Calculated properties

Q: What does PBEsol give for SrTiO3 crystallized in a perovskite lattice ((110) film at 0% biaxial strain, space group R3c, pseudocubic axes a ≤ b) (remark: the same calculation in r2SCAN+rVV10 missed its lab check; functionals disagree on how polar it is; the cell is polar, so this may be a frozen ferroelectric's response; its symmetry isn't settled; r2SCAN+rVV10 missed a lab check of how strain shifts anatase's soft mode; omits the quantum motion that keeps real SrTiO3 non-polar)?
A: The soft-mode frequency (E ∥ b) is 27 cm^-1, the fraction of the a-axis ionic permittivity due to the soft mode is 0.30 and the soft-mode fraction of the ionic dielectric constant along b is 0.30.